Relaxed structures from a DFT study of interstitial O near the interface of amorphous Al2O3 on amorphous InGa3Zn2O8

They can include metastable forms and reference structures, such as a clean host or a free molecule. Learned potentials proposed many of the starting structures, and made any amorphous part.

A periodic cell (Al52Ga30In10O159Zn20), relaxed in r2SCAN:
271
Lattice="11 0 0 0 11 0 0 0 25.3497" pbc="T T T"
O 7.871 9.392 0.228
Ga 8.357 3.952 0.309
O 0.301 9.932 0.298
In 2.539 3.91 0.443
Zn 7.505 0.308 0.623
Zn 3.623 0.675 0.663
O 5.647 7.228 0.788
Ga 5.549 5.251 0.943
Ga 9.597 9.112 0.933
Ga 3.434 7.365 1
O 5.829 3.182 1.192
O 3.697 5.494 1.155
O 8.988 5.499 1.161
In 0.011 6.22 1.25
O 1.521 7.754 1.197
O 9.005 2.84 1.632
O 3.022 2.288 1.673
Zn 10.952 2.887 1.71
O 3.305 10.114 1.728
O 0.391 1.009 1.778
Zn 1.455 9.721 1.914
O 9.004 10.559 2.141
O 6.282 0.339 2.154
O 0.817 4.483 2.319
O 9.887 7.81 2.337
Ga 6.051 2.08 2.606
O 6.024 5.49 2.785
Zn 8.338 6.402 2.795
O 3.936 7.832 2.775
O 7.288 7.988 3.137
Ga 10.306 0.385 3.156
Zn 8.713 3.632 3.33
Ga 5.639 7.279 3.273
Ga 2.834 2.001 3.45
Ga 3.869 9.864 3.449
In 7.31 10.014 3.445
O 0.397 9.842 3.617
O 4.662 2.526 3.856
Zn 4.796 4.562 3.896
O 0.977 6.727 3.878
O 7.281 2.409 3.952
Ga 10.736 8.08 3.969
O 2.877 0.34 4.138
Ga 1.289 4.819 4.074
O 10.01 1.859 4.284
O 8.734 5.22 4.32
Zn 2.83 7.134 4.323
O 5.442 9.785 4.39
O 1.763 2.944 4.567
O 3.129 5.202 4.672
O 8.666 10.662 4.942
O 2.977 8.911 5.043
O 5.167 7.213 5.123
Zn 1.627 10.335 5.145
Ga 8.32 1.496 5.231
Ga 5.502 2.427 5.555
O 5.911 4.239 5.614
O 10.074 7.993 5.654
O 0.542 4.698 5.82
Zn 10.705 2.919 5.864
Ga 4.661 8.845 5.955
O 6.671 1.143 6.154
In 7.81 4.98 6.224
Zn 4.811 5.855 6.38
O 8.77 2.853 6.504
In 2.456 3.841 6.516
Zn 10.767 6.312 6.608
O 4.05 2.405 6.722
In 9.124 9.544 6.699
O 0.584 10.274 6.715
O 4.562 10.429 6.996
O 7.093 9.128 7.212
O 0.953 2.459 7.442
Ga 6.339 10.789 7.413
O 9.202 5.729 7.489
O 1.345 7.026 7.52
O 6.319 5.994 7.625
Zn 1.499 0.597 7.75
O 3.663 5.066 7.727
O 4.236 8.023 7.764
Ga 0.865 8.726 7.795
O 8.819 0.225 8.081
Ga 4.433 1.885 8.436
In 8.026 2.202 8.475
O 10.121 8.855 8.5
O 6.113 1.145 8.72
Zn 2.929 6.69 8.695
Ga 3.872 9.75 8.658
In 6.187 7.786 8.775
O 3.131 0.7 8.872
Ga 5.436 4.8 8.913
O 2.054 9.452 8.949
O 7.122 3.985 9.059
Ga 0.36 2.722 9.216
Zn 8.784 5.13 9.258
O 9.64 3.21 9.524
O 4.488 3.261 9.65
O 5.497 9.673 9.629
O 0.24 0.843 9.694
O 1.617 3.929 9.824
Ga 9.572 10.906 9.789
O 4.864 6.266 9.934
Ga 9.513 7.874 9.932
O 7.802 7.224 9.961
Zn 1.91 0 10.346
O 10.156 6.223 10.325
Zn 6.288 0.226 10.573
O 8.198 0.994 10.557
O 2.288 6.875 10.72
Ga 3.08 3.299 10.82
O 9.728 9.444 11.006
In 0.798 5.385 11.195
O 3.009 9.797 11.342
O 2.422 1.708 11.499
In 9.117 2.605 11.649
Zn 7.715 6.261 11.717
Ga 4.278 6.376 11.71
O 5.302 1.033 12.049
O 10.942 3.561 12.032
O 3.5 4.625 12.047
Ga 2.199 8.314 11.955
O 8.103 4.43 12.129
O 5.965 6.875 12.382
Zn 3.67 0.164 12.536
O 10.253 1.036 12.771
Ga 1.037 1.492 12.764
Ga 9.784 9.044 12.855
O 8.437 7.76 12.974
O 0.591 8.311 12.967
O 3.451 7.469 13.059
O 0.716 5.634 13.297
Ga 6.14 1.849 13.428
O 1.955 0.029 13.502
Ga 6.662 8.177 13.515
O 7.991 2.108 13.598
O 5.935 3.644 13.77
Al 0.117 4.063 13.794
Zn 4.064 4.128 13.788
Al 7.788 4.056 13.835
O 6.514 9.965 13.755
O 1.287 2.752 14.015
Al 0.714 7.066 14.267
O 9.663 9.988 14.428
Ga 9.428 0.921 14.521
O 9.507 4.089 14.553
O 7.432 5.544 14.822
Al 3.723 7.502 14.893
O 5.362 1.208 15.055
O 4.158 5.665 15.068
O 5.74 7.568 15.111
O 3.396 9.319 15.14
Al 2.046 10.49 15.152
O 2.064 6.822 15.322
O 10.32 7.295 15.283
Al 6.439 10.769 15.29
O 3.168 3.412 15.492
Al 5.832 5.756 15.622
Al 8.778 6.468 15.662
O 8.03 0.399 15.8
O 10.52 1.913 15.841
Al 1.412 2.495 15.801
O 0.753 4.297 15.843
Al 2.468 5.122 15.866
O 2.419 1.008 16.011
Al 9.939 8.984 15.957
O 0.685 9.685 15.995
Al 4.413 2.316 16.132
O 8.238 8.154 16.09
Al 9.877 3.661 16.346
O 5.601 3.787 16.448
O 5.752 9.775 16.555
Al 6.57 8.146 16.749
O 8.182 2.971 16.839
Al 4.068 9.374 16.806
O 9.052 5.264 16.942
O 4.059 7.646 17.018
O 6.619 6.223 17.202
Al 8.117 1.293 17.317
Al 7.415 4.452 17.503
O 2.608 5.286 17.602
Al 1.123 9.64 17.739
O 2.876 10.207 17.675
O 4.26 1.712 17.77
O 1.569 2.579 17.751
O 5.837 3.673 17.936
O 10.218 9.166 18.04
Al 2.617 0.999 18.058
Al 2.879 6.966 18.146
O 6.716 0.715 18.182
O 10.383 3.537 18.187
O 1.436 7.984 18.215
O 9.412 0.887 18.423
Al 1.262 4.338 18.394
O 0.863 0.242 18.494
O 6.88 8.507 18.457
Al 10.941 1.862 18.554
O 0.24 5.775 18.624
Al 5.59 1.902 18.965
Al 9.591 5.138 18.982
Al 7.359 6.852 19.004
Al 10.843 7.481 18.995
O 9.108 6.963 19.113
O 7.743 4.896 19.185
Al 6.402 10.158 19.265
Al 9.527 10.332 19.307
O 4.775 9.399 19.607
O 3.517 6.798 19.757
O 2.877 0.928 19.884
O 1.991 4.225 20.085
O 6.027 6.445 20.098
O 7.983 10.183 20.146
O 6.27 2.972 20.243
O 0.43 1.95 20.252
Al 1.183 0.204 20.414
O 5.585 0.63 20.353
Al 6.278 4.742 20.593
Al 4.979 7.868 20.603
O 2.177 9.663 20.594
Al 3.827 10.583 20.598
O 9.928 4.771 20.694
O 0.271 7.504 20.72
O 10.55 10.371 20.709
Al 3.043 5.493 20.825
Al 1.386 2.994 21.245
O 4.483 4.617 21.404
Al 1.831 8.155 21.543
Al 6.671 1.726 21.557
Al 0.153 5.847 21.576
O 6.354 8.559 21.562
Al 7.66 9.621 21.821
O 1.9 6.232 21.949
O 3.699 8.132 21.894
O 8.381 2.406 21.995
Al 8.989 4.252 22.116
O 7.324 4.953 22.077
O 1.103 0.444 22.235
O 2.767 2.498 22.312
O 0.481 3.954 22.407
O 3.992 10.94 22.437
Al 10.725 10.236 22.527
O 6.981 0.131 22.611
Al 4.225 3.424 22.691
O 9.165 9.127 22.683
O 9.888 6.016 22.848
O 5.715 2.497 22.862
Al 2.573 0.84 23.018
O 0.891 8.864 23.039
Al 6.688 5.81 23.482
O 5.093 6.37 23.547
Al 9.34 7.533 23.532
Al 4.298 7.889 23.492
Al 5.426 10.785 23.483
Al 8.844 1.815 23.6
O 10.102 0.592 23.913
O 9.363 3.639 23.982
O 7.678 7.164 24.049
Al 0.143 3.999 24.089
O 5.46 9.138 24.136
O 4.14 3.513 24.46
O 2.963 8.041 24.64
O 2.184 0.561 24.683
Al 5.777 2.576 24.757
Al 1.134 8.439 24.78
O 5.2 0.842 24.888
O 7.597 1.928 24.86
O 6.756 4.631 24.863
O 0.999 5.212 25.004
O 10.343 7.753 24.99
O 0.627 2.64 25.12
Al 6.657 8.22 25.077
Al 0.492 0.777 25.247

A periodic cell (Al52Ga30In10O159Zn20, charge -1, net moment 1 μB), relaxed in r2SCAN:
271
Lattice="11 0 0 0 11 0 0 0 25.3497" pbc="T T T"
O 7.865 9.36 0.264
O 0.338 9.912 0.335
In 2.554 3.89 0.429
Ga 8.369 4.014 0.36
Zn 7.428 0.259 0.608
Zn 3.645 0.668 0.696
O 5.642 7.206 0.814
Ga 9.609 9.114 0.95
Ga 5.556 5.229 0.964
Ga 3.465 7.34 1.004
O 5.817 3.176 1.211
O 3.705 5.465 1.164
O 8.995 5.55 1.202
O 1.551 7.731 1.214
In 0.033 6.219 1.266
O 3.029 2.28 1.682
O 9.015 2.885 1.669
Zn 10.956 2.898 1.715
O 3.32 10.101 1.745
O 0.396 1.024 1.804
Zn 1.48 9.666 1.944
O 6.272 0.331 2.189
O 9.014 10.553 2.157
O 0.825 4.488 2.329
O 9.908 7.82 2.351
Ga 6.064 2.079 2.623
O 6.029 5.478 2.806
Zn 8.366 6.42 2.847
O 3.94 7.814 2.786
Ga 10.311 0.381 3.173
O 7.289 7.983 3.156
Ga 5.642 7.267 3.288
Zn 8.727 3.644 3.375
Ga 2.843 2.003 3.457
Ga 3.885 9.86 3.464
In 7.319 10.008 3.459
O 0.414 9.845 3.627
O 4.668 2.526 3.867
Zn 4.792 4.558 3.911
O 0.979 6.724 3.891
O 7.29 2.417 3.963
Ga 10.748 8.087 3.983
O 2.901 0.344 4.147
Ga 1.291 4.814 4.087
O 10.011 1.858 4.299
Zn 2.83 7.132 4.34
O 8.735 5.229 4.364
O 5.452 9.77 4.406
O 1.769 2.942 4.57
O 3.127 5.199 4.687
O 8.675 10.663 4.944
O 2.978 8.916 5.043
O 5.16 7.206 5.134
Ga 8.316 1.491 5.24
Zn 1.643 10.359 5.154
Ga 5.493 2.423 5.57
O 5.904 4.234 5.633
O 10.036 7.977 5.638
O 0.53 4.683 5.823
Zn 10.695 2.906 5.885
Ga 4.657 8.841 5.97
O 6.657 1.125 6.138
In 7.793 4.975 6.259
Zn 4.786 5.852 6.387
O 8.758 2.84 6.517
In 2.442 3.832 6.531
Zn 10.746 6.307 6.598
O 4.043 2.407 6.731
In 9.111 9.539 6.698
O 0.548 10.277 6.679
O 4.536 10.434 6.991
O 7.069 9.133 7.186
O 0.949 2.438 7.441
O 1.37 7.027 7.426
Ga 6.31 10.787 7.414
O 9.206 5.704 7.507
O 6.299 6.006 7.625
O 3.644 5.067 7.733
Ga 0.861 8.71 7.737
Zn 1.474 0.558 7.781
O 4.213 8.029 7.773
O 8.828 0.215 8.091
Ga 4.428 1.896 8.45
O 10.123 8.775 8.426
In 8.021 2.199 8.489
O 6.111 1.157 8.706
Zn 2.883 6.683 8.706
Ga 3.847 9.764 8.662
In 6.17 7.799 8.771
O 3.133 0.713 8.885
Ga 5.42 4.812 8.912
O 2.012 9.515 8.877
O 7.108 3.992 9.033
Ga 0.358 2.731 9.212
Zn 8.763 5.124 9.28
O 9.636 3.21 9.525
O 5.498 9.693 9.593
O 0.242 0.86 9.693
O 4.486 3.279 9.651
O 1.605 3.949 9.801
Ga 9.567 10.949 9.804
O 4.832 6.282 9.927
O 7.794 7.276 9.931
Ga 9.516 7.881 9.897
Zn 1.906 0.02 10.363
O 10.084 6.216 10.361
Zn 6.281 0.219 10.563
O 8.18 1.015 10.551
O 2.107 6.91 10.607
Ga 3.065 3.326 10.811
O 9.797 9.466 10.941
In 0.749 5.373 11.203
O 3.018 9.771 11.278
O 2.416 1.733 11.478
In 9.133 2.614 11.668
Zn 7.827 6.321 11.722
Ga 4.4 6.36 11.732
Ga 2.185 8.282 11.884
O 5.255 1.032 11.985
O 3.489 4.67 12.014
O 10.983 3.521 12.051
O 8.18 4.472 12.098
O 6.05 6.911 12.339
Zn 3.642 0.143 12.516
O 10.228 1.028 12.745
Ga 1.002 1.53 12.72
Ga 9.83 9.111 12.8
O 8.461 7.869 12.886
O 3.473 7.451 12.958
O 0.608 8.328 12.96
Ga 6.147 1.885 13.309
O 0.612 5.639 13.279
O 1.893 0.009 13.409
Ga 6.701 8.228 13.504
O 7.983 2.104 13.558
O 5.963 3.695 13.573
Zn 4.098 4.168 13.746
O 6.53 10.033 13.697
Al 7.788 4.125 13.797
Al 0.114 4.062 13.881
O 1.267 2.718 14.02
Al 0.675 7.06 14.256
O 9.666 10.046 14.371
Ga 9.388 0.968 14.53
O 9.463 3.981 14.569
O 7.477 5.636 14.747
Al 3.745 7.489 14.808
O 5.455 1.341 14.975
O 4.201 5.694 15.021
O 5.726 7.627 15.031
O 3.325 9.311 15.024
Al 1.925 10.44 15.058
O 2.078 6.812 15.236
O 10.268 7.3 15.242
Al 6.43 10.844 15.231
O 3.246 3.407 15.425
Al 5.899 5.748 15.649
O 8.016 0.389 15.847
Al 1.401 2.503 15.789
O 0.827 4.313 15.759
Al 2.51 5.123 15.816
Al 8.726 6.481 15.774
Al 9.902 8.99 15.836
O 10.436 1.929 15.888
O 2.155 0.906 15.982
Al 4.713 2.625 16.048
O 0.624 9.617 15.993
O 8.241 8.251 16.056
Al 9.69 3.602 16.404
O 5.768 4.045 16.386
O 5.703 9.825 16.45
Al 6.557 8.237 16.698
Al 4.033 9.383 16.661
O 9.194 5.258 16.917
O 4.043 7.671 16.959
O 8.049 2.859 17.075
O 6.653 6.456 17.128
Al 8.032 1.156 17.446
O 4.292 1.689 17.429
O 2.608 5.29 17.566
O 2.881 10.163 17.616
O 1.585 2.575 17.71
Al 1.122 9.612 17.734
Al 2.658 0.978 17.834
Al 6.831 3.924 17.805
Al 2.909 6.967 18.114
O 10.385 3.485 18.18
O 1.454 7.958 18.211
O 10.27 9.149 18.162
O 6.583 0.605 18.273
Al 1.258 4.329 18.362
O 6.897 8.58 18.426
O 0.944 0.22 18.547
O 9.413 0.797 18.481
Al 10.964 1.814 18.511
O 0.243 5.75 18.684
Al 9.516 5.123 18.829
Al 7.315 6.825 18.849
Al 5.117 1.614 19.041
O 5.58 3.363 18.989
O 7.636 4.914 19.015
O 9.076 6.945 19.03
Al 10.82 7.474 18.952
Al 6.446 10.102 19.309
Al 9.503 10.248 19.382
O 3.384 0.996 19.591
O 3.547 6.782 19.736
O 4.844 9.402 19.738
O 2.01 4.183 20.058
O 6.059 6.444 20.077
O 0.542 1.906 20.216
O 7.976 10.107 20.252
Al 1.07 0.165 20.451
O 5.672 0.689 20.545
O 6.968 2.982 20.517
Al 6.321 4.684 20.52
O 9.853 4.792 20.619
Al 5.011 7.822 20.643
O 2.222 9.784 20.613
Al 3.892 10.607 20.643
O 0.247 7.593 20.689
Al 3.064 5.452 20.778
O 10.506 10.365 20.796
Al 1.378 3.01 21.247
O 4.517 4.558 21.384
Al 0.082 5.912 21.44
Al 1.829 8.174 21.523
Al 6.809 1.628 21.677
O 6.336 8.465 21.716
O 1.849 6.193 21.844
O 3.668 8.101 21.897
Al 7.646 9.542 21.917
O 8.533 2.331 22.148
Al 9.023 4.195 22.078
O 7.372 4.965 22.085
O 1.083 0.454 22.266
O 2.777 2.478 22.282
O 0.353 3.841 22.39
O 3.98 10.935 22.486
Al 10.71 10.228 22.61
O 7.008 0.048 22.722
Al 4.27 3.374 22.676
O 9.941 6.018 22.826
O 9.179 9.098 22.758
O 5.759 2.45 22.9
Al 2.559 0.842 23.045
O 0.917 8.868 23.05
Al 6.705 5.793 23.47
Al 4.311 7.874 23.488
Al 5.423 10.764 23.531
O 5.105 6.354 23.563
Al 9.361 7.489 23.564
Al 8.943 1.85 23.769
O 10.143 0.565 24.021
O 9.382 3.674 24.104
Al 0.153 4.021 24.09
O 7.7 7.128 24.094
O 5.439 9.121 24.198
O 4.146 3.472 24.447
O 2.974 8.008 24.643
O 2.207 0.559 24.713
Al 5.806 2.566 24.778
Al 1.159 8.418 24.792
O 5.234 0.821 24.941
O 7.612 1.907 24.925
O 6.758 4.622 24.884
O 1.028 5.221 24.999
O 10.371 7.741 25.01
O 0.662 2.65 25.13
Al 6.658 8.185 25.098
Al 0.529 0.768 25.305

A periodic cell (Al52Ga30In10O159Zn20, charge -2), relaxed in r2SCAN:
271
Lattice="11 0 0 0 11 0 0 0 25.3497" pbc="T T T"
In 2.511 3.864 0.282
O 7.869 9.334 0.265
Ga 8.384 4.05 0.378
O 0.371 9.967 0.352
Zn 7.337 0.214 0.535
Zn 3.672 0.733 0.686
Ga 5.561 5.194 0.895
O 5.817 7.152 0.884
Ga 3.338 7.276 1.009
Ga 9.622 9.161 0.962
O 3.701 5.443 1.08
O 5.845 3.151 1.175
O 8.953 5.605 1.221
O 1.514 7.778 1.238
In 10.992 6.259 1.292
Zn 10.936 2.985 1.568
O 3.046 2.343 1.663
O 8.986 2.911 1.703
O 0.414 1.105 1.775
O 3.338 10.188 1.774
Zn 1.507 9.735 1.941
O 6.28 0.339 2.186
O 9.029 10.567 2.174
O 0.686 4.549 2.399
O 9.909 7.859 2.394
Ga 6.087 2.094 2.613
O 3.94 7.82 2.705
O 6.013 5.418 2.772
Zn 8.385 6.448 2.89
Ga 10.338 0.45 3.118
Ga 5.655 7.243 3.086
O 7.292 7.982 3.255
Ga 2.827 2.058 3.429
Zn 8.732 3.667 3.397
In 7.332 10.014 3.449
Ga 3.904 9.958 3.482
O 0.426 9.906 3.625
O 4.673 2.542 3.853
Zn 4.779 4.574 3.906
O 1.026 6.788 3.949
O 7.276 2.426 3.997
Ga 10.786 8.142 3.998
Ga 1.265 4.866 4.102
O 2.899 0.419 4.175
O 10.005 1.85 4.316
Zn 2.908 7.159 4.314
O 8.744 5.242 4.399
O 5.465 9.854 4.427
O 1.748 2.971 4.568
O 3.119 5.199 4.69
O 5.094 7.224 5.036
O 2.992 8.97 5.003
O 8.622 10.665 4.991
Zn 1.645 10.397 5.149
Ga 8.325 1.498 5.256
Ga 5.51 2.449 5.548
O 5.903 4.262 5.642
O 10.08 8.018 5.666
Zn 10.722 2.919 5.856
O 0.535 4.709 5.851
Ga 4.674 8.855 5.929
O 6.676 1.19 6.208
In 7.795 4.98 6.28
Zn 4.802 5.906 6.355
O 8.787 2.859 6.525
In 2.465 3.853 6.505
Zn 10.744 6.325 6.605
O 4.056 2.42 6.725
In 9.097 9.543 6.712
O 0.572 10.297 6.697
O 4.542 10.439 6.991
O 7.062 9.142 7.216
O 0.96 2.459 7.439
Ga 6.311 10.803 7.409
O 9.194 5.754 7.526
O 1.346 7.041 7.48
O 6.294 6.042 7.619
O 3.667 5.089 7.72
O 4.216 8.033 7.749
Zn 1.501 0.594 7.753
Ga 0.852 8.734 7.754
O 8.818 0.226 8.098
Ga 4.429 1.902 8.44
In 8.007 2.2 8.474
O 10.118 8.832 8.476
Ga 3.849 9.758 8.646
O 6.097 1.143 8.741
Zn 2.888 6.697 8.7
In 6.163 7.809 8.786
O 3.128 0.72 8.876
Ga 5.396 4.825 8.879
O 2.025 9.496 8.905
O 7.092 4.002 8.98
Ga 0.344 2.735 9.199
Zn 8.762 5.126 9.283
O 9.623 3.215 9.53
O 4.474 3.285 9.647
O 5.466 9.676 9.63
O 0.229 0.868 9.704
O 1.589 3.949 9.811
Ga 9.563 10.934 9.804
O 4.827 6.279 9.939
Ga 9.51 7.891 9.927
O 7.787 7.281 9.954
Zn 1.899 0.024 10.347
O 10.088 6.224 10.372
Zn 6.266 0.217 10.576
O 8.177 1.006 10.562
O 2.132 6.899 10.634
Ga 3.056 3.327 10.808
O 9.768 9.471 10.985
In 0.748 5.372 11.212
O 2.988 9.788 11.303
O 2.413 1.732 11.484
In 9.131 2.596 11.667
Zn 7.793 6.311 11.726
Ga 4.361 6.352 11.74
Ga 2.167 8.293 11.886
O 5.264 0.992 12.04
O 3.458 4.657 12.036
O 10.979 3.511 12.069
O 8.178 4.459 12.077
O 6.02 6.904 12.361
Zn 3.627 0.147 12.531
Ga 0.995 1.536 12.726
O 10.221 1.014 12.771
O 8.447 7.855 12.912
Ga 9.808 9.118 12.854
O 3.454 7.471 12.972
O 0.591 8.34 12.959
O 0.617 5.649 13.291
O 1.892 0.029 13.438
Ga 6.122 1.861 13.378
O 5.936 3.682 13.486
Ga 6.692 8.213 13.523
O 7.967 2.105 13.585
Zn 4.063 4.085 13.765
Al 7.773 4.094 13.769
O 6.51 10.005 13.771
Al 0.121 4.064 13.889
O 1.282 2.719 14.031
Al 0.67 7.085 14.258
O 9.624 10.03 14.444
Ga 9.382 0.955 14.55
O 9.458 4.016 14.552
O 7.46 5.626 14.692
Al 3.713 7.5 14.813
O 4.136 5.682 14.972
O 5.695 7.578 15.046
O 5.414 1.309 15.055
O 3.35 9.331 15.055
Al 1.949 10.466 15.082
O 10.266 7.329 15.241
O 2.055 6.844 15.263
Al 6.421 10.821 15.3
O 3.22 3.386 15.491
Al 5.85 5.689 15.533
O 0.811 4.319 15.747
Al 8.747 6.463 15.681
Al 1.422 2.503 15.808
Al 2.485 5.134 15.812
O 7.996 0.423 15.873
O 10.418 1.943 15.876
O 2.218 0.92 16.024
Al 9.883 8.983 15.957
O 0.653 9.613 15.967
O 8.179 8.166 16.051
Al 4.658 2.577 16.163
O 5.757 3.985 16.199
Al 9.684 3.634 16.385
O 5.718 9.789 16.535
Al 6.491 8.105 16.689
Al 4.025 9.393 16.704
O 9.19 5.3 16.89
O 8.009 2.978 17.034
O 4.04 7.676 16.979
O 6.578 6.245 17.134
Al 8.058 1.282 17.418
Al 6.812 4.243 17.636
O 2.583 5.31 17.553
O 4.302 1.705 17.653
O 1.57 2.584 17.722
Al 1.104 9.624 17.708
O 2.881 10.168 17.677
Al 2.631 0.987 17.954
O 10.184 9.17 18.024
O 10.368 3.506 18.144
Al 2.871 6.979 18.116
O 1.401 7.969 18.21
O 6.656 0.682 18.299
Al 1.27 4.325 18.372
O 6.859 8.467 18.39
O 0.841 0.218 18.466
O 9.385 0.874 18.476
Al 10.941 1.841 18.527
O 0.247 5.735 18.703
O 5.515 3.708 18.799
Al 9.536 5.13 18.811
Al 7.334 6.783 18.911
Al 5.486 1.93 19.042
O 7.704 4.917 19.031
O 9.087 6.957 19.048
Al 10.822 7.451 19.01
Al 6.468 10.047 19.14
Al 9.528 10.307 19.326
O 3.509 6.806 19.724
O 2.864 0.909 19.802
O 4.905 9.475 19.772
O 2.032 4.164 20.028
O 5.98 6.403 19.993
O 0.436 1.934 20.227
O 7.956 10.111 20.15
Al 1.194 0.178 20.383
Al 6.14 4.612 20.351
O 5.401 0.944 20.514
O 7.063 2.9 20.458
O 9.781 4.69 20.624
Al 5.024 7.82 20.635
O 2.213 9.645 20.612
Al 3.852 10.656 20.627
O 0.206 7.483 20.74
O 10.558 10.35 20.716
Al 3.06 5.449 20.755
Al 1.421 2.962 21.224
Al 8.461 3.723 21.312
O 4.487 4.514 21.341
Al 0.114 5.731 21.508
Al 1.831 8.105 21.533
O 6.439 8.324 21.64
Al 6.758 1.577 21.661
O 1.904 6.208 21.84
Al 7.66 9.493 21.829
O 7.26 4.912 21.933
O 3.731 8.05 21.917
O 1.113 0.442 22.216
O 8.547 2.13 22.162
O 2.815 2.44 22.272
O 0.576 3.997 22.339
Al 10.745 10.243 22.546
O 3.966 10.873 22.485
O 6.887 10.956 22.573
Al 4.286 3.343 22.657
O 9.199 9.102 22.697
O 5.797 2.461 22.881
Al 2.572 0.824 23.024
O 10.238 6.031 23.048
O 0.912 8.865 23.058
Al 6.767 5.735 23.386
Al 9.447 7.51 23.549
Al 4.319 7.803 23.516
Al 5.396 10.683 23.517
O 5.174 6.319 23.644
Al 9.041 1.918 23.811
Al 10.994 4.424 23.916
O 10.205 0.584 24.007
O 7.775 7.078 24.01
O 9.426 3.642 24.235
O 5.475 9.044 24.183
O 4.184 3.455 24.422
O 2.243 0.58 24.701
Al 5.87 2.55 24.742
O 2.968 7.988 24.655
O 6.787 4.574 24.83
Al 1.142 8.461 24.804
O 5.266 0.781 24.908
O 7.631 1.837 24.881
O 0.71 2.739 25.07
O 1.016 5.312 25.051
O 10.351 7.821 25.053
Al 6.726 8.103 25.056
Al 0.566 0.845 25.268
